Compound  Symmetry  Case  Method  Remark  Result  experiment
Co₃Li₄OF₈  Cm  -2% biaxial strain in the (100) plane  DFT-PBEsol  -  max. atomic spin moment m_s 2.534 μB; elastic strain energy 4.109 meV atom⁻¹; mean in-plane normal stress in the tension-positive convention -3.605 GPa  -
GeMnO₃  R-3  -  hybrid DFT (HSE06)  -  max. atomic spin moment m_s 2.964 μB  GeMnO3 (orthorhombic, Pbca): ordered moment = 4.37 μB (for Mn, 1.1 K, Mn I site)
NbFeLiO₄  Imma  spins ferromagnetic  DFT (LDA)  -  max. atomic spin moment m_s 3.609 μB  -
Ta₂CrRbO₇  Pmc2₁  -  DFT (r2SCAN)  -  max. atomic spin moment m_s 2.940 μB  -
HgV2P4O14  P-1  -3% biaxial strain in the (010) plane, other dimensions held  DFT-PBE  -  max. atomic spin moment m_s 1.421 μB  -
GaTiLa₂O₆  P4/mmm  at 20 GPa  hybrid DFT (HSE06)  -  max. atomic spin moment m_s 0.420 μB  -
CoCdLiF₆  P-31c  spins alternating (0001) planes  DFT-PBE  -  max. atomic spin moment m_s 2.983 μB; ΔE vs. the FM-initialized calculation -1.10 meV per Co atom  -
MoOS  F-43m  +5.4% shear strain between [001] and [110]  DFT-PBE  -  max. atomic spin moment m_s 1.763 μB; elastic strain energy 1.379 meV atom⁻¹; shearing stress (τ) 0.512 GPa  -
Ag2GaVTe4  I-4  +3% uniaxial strain along [001], other dimensions held  BLYP  -  max. atomic spin moment m_s 2.101 μB; elastic strain energy 4.251 meV atom⁻¹; uniaxial normal stress (compression negative) 1.332 GPa  -
NiCoMn₂Sb₂  R3m  +1.6% biaxial strain in the (11-20) plane  DFT-PBE  -  max. atomic spin moment m_s 3.535 μB; elastic strain energy 4.782 meV atom⁻¹; mean in-plane normal stress in the tension-positive convention 2.840 GPa  -
Sn₂MnCa₂O₇  P-42₁m  -  PBE+U  -  max. atomic spin moment m_s 4.560 μB  -
Al₇Fe₁₆Y₆  Fm-3m  -  DFT-PBE  -  max. atomic spin moment m_s 1.820 μB  -
Co₁₀Mn₄WGe₅  R-3m  -  DFT-PBE  -  max. atomic spin moment m_s 3.220 μB  -
Ca2VO3F  P4/nmm  -  PBE+U  -  max. atomic spin moment m_s 1.810 μB  -
InMn₂NaTe₄  I-42m  -  DFT-PBEsol  -  max. atomic spin moment m_s 4.014 μB  -
Bi2FeAlO6  P4/mmm  at 12 GPa  DFT-PBE  doubtful  max. atomic spin moment m_s 2.116 μB  -